According to r2SCAN+rVV10, the (102) surface of PSe (space group P21/c) has a surface energy γ of 0.15 J/m².

According to DFT-r2SCAN, Bi8Zn16V7SbO48 (space group P1) has a ΔE_f of -1.86 eV per atom.

At the HSE06, as a correction to r2SCAN level, a (11-1)-oriented surface of ordered Hf0.5Zr0.5O2 (space group P21/c) shows a HSE06-calculated ionization energy (IE) of 8.43 eV and an E_vac − E_C (HSE06) of 3.06 eV.

At the r2SCAN+rVV10 level, Sr2MgWO6 (space group P21/c) shows a ΔE_f of -3.08 eV per atom.

According to DFT-r2SCAN, a (10-10)-oriented surface of Ti4SiN2 (space group P63/mmc) has a surface energy γ of 1.91 J/m².

According to DFT-r2SCAN, a (211)-oriented surface of Sr3AsN (space group Pm-3m) has a surface energy γ of 0.78 J/m².

According to DFT-r2SCAN, the (21-30) surface of UPd2Al3 (space group P6/mmm) has a surface energy γ of 1.66 J/m².

At the DFT-r2SCAN level, Co3Ir (space group P-6m2) shows a ρ of 12.84 g cm⁻³, a decomposition energy ΔE_d (compound minus competing phases) of 63 meV atom⁻¹, an atomisation energy per atom of 5.26 eV per atom and a density of states at the Fermi level of 0.82 per eV per atom.

At the DFT-HSE06 level, ordered Mg0.25Hg0.75Se (space group P-43m) shows a calculated direct gap E_g^dir of 0.77 eV.

According to r2SCAN+rVV10, Mn2VO5 (space group C2/c) has an incompressibility of 117 GPa.

According to DFT-r2SCAN, the (211) surface of L12 ZrIr3 (space group Pm-3m) has an E_vac − E_F of 4.47 eV.

According to r2SCAN+rVV10, delafossite AgInO2 (space group R-3m) has a magnetization M of 0.00 μ_B/atom.

According to HSEsol, Hg27AsS26 (space group F-43m) has a cell volume per atom of 25.1 A^3/atom.

According to r2SCAN+U, LiMn4O8 (space group Cm) has a ΔE_f of -1.93 eV per atom.

According to r2SCAN+rVV10, without spin-orbit coupling, over all directions, ordered Mg0.5Cd0.5Se (space group P-4m2) has an electron band mass of 0.18 m₀.

According to DFT-HSE06, Cs2CaTe2 (space group Ibam) has a cell volume per atom of 50.9 A^3/atom.

At the DFT-r2SCAN level, Sc7TiB16 (space group P6/mmm) shows a calculated E_g of 0.00 eV.

At the the study of doping limits (r2SCAN, against HSE06's band edges) level, AlGeO3 (space group P-31m) shows an n-type Fermi-level pinning position below the conduction band edge of 0.888 eV and a VBM-referenced Fermi energy at the hole-doping limit of 2.06 eV.

According to the study of a defect (r2SCAN, against HSE06's band edges), the Va_O defect in SrCaLaBiO6 (space group Pc) has an energy of formation of the defect with the Fermi energy at the gap centre, in the growth limit that favours it of 1.50 eV.

At the DFT-r2SCAN level, TiNbRe2 (space group Fm-3m) shows a cell volume per atom of 15.6 A^3/atom.

According to DFT-r2SCAN, the (011) surface of Er2Os (space group Pnma) has an E_vac − E_F of 2.91 eV.

According to DFT-HSE06, Zn2GaO2N (space group Cmc21) has a calculated direct gap E_g^dir of 2.38 eV and a calculated E_g (with SOC) of 2.38 eV.

At the DFT-r2SCAN level, CuAlTeS (space group Cc) shows a ρ of 4.62 g cm⁻³, a decomposition energy ΔE_d (compound minus competing phases) of 45 meV atom⁻¹ and an atomisation energy per atom of 3.83 eV per atom.

At the DFT-r2SCAN level, V3S4 (space group P63/m) shows an incompressibility of 58 GPa.

At the DFT-r2SCAN level, the H_i defect in V3GaC2 (space group P63/mmc) shows a single-atom hydrogen binding energy in the host of -0.73 eV, a lattice volume expansion due to a single hydrogen interstitial of 2.9 Å^3 and a change in the cell's net magnetic moment due to a single hydrogen interstitial of 0.00 μB.

According to DFT-r2SCAN, Ni7Ge4 (space group Imm2) has an elongation of the Wulff polyhedron of 1.1, a flatness of the equilibrium crystal shape of 1.01, an area fraction of the dominant facet family in the Wulff shape of 35 %, an average surface energy of the equilibrium crystal shape of 1.499 J/m², an E_f of a 5 nm nanoparticle of -0.100 eV per atom and an equilibrium crystal shape (ECS) sphericity Ψ of 0.96.

According to r2SCANh, Sn7WO16 (space group R-3) has a calculated E_g of 0.00 eV.

At the a search for surface states (r2SCAN+rVV10) level, CdGa4As4S (space group R3m) (remark: may differ on a face or cut of like energy) shows a calculated in-gap extent of unoccupied surface states below the bulk CBM of 0.00 eV, a calculated band gap narrowing due to occupied surface states of 0.05 eV and a calculated total in-gap energy width of surface states of 0.05 eV.

According to r2SCAN+rVV10, AgHg2AlS4 (space group I-42m) has an elongation of the Wulff polyhedron of 1, a flatness of the equilibrium crystal shape of 1.38, an area fraction of the dominant facet family in the Wulff shape of 60 %, an average surface energy of the equilibrium crystal shape of 0.407 J/m², an E_f of a 5 nm nanoparticle of -0.470 eV per atom and an equilibrium crystal shape (ECS) sphericity Ψ of 0.90.

At the DFT-r2SCAN level, Ca4Zr3IrV8O32 (space group C2) (remark: the magnetic order is undecided) shows a magnetization M of 0.02 μ_B/atom.

At the B3LYP level, Pt2Sc2O7 (space group Fd-3m) shows a cell volume per atom of 11.1 A^3/atom.

According to DFT-r2SCAN, a (100)-oriented surface of pyrite-type PtBi2 has an E_vac − E_F of 4.27 eV.